DFT results

We ran r2SCAN on Li on the Ge site in GeSi₃ (P4̄m2) (an ordered alloy) (remark: the spin is unsure; this charge state isn't settled) and found that its local moment on the Li atom (charge 0, in its PAW sphere) is 0.04 μB.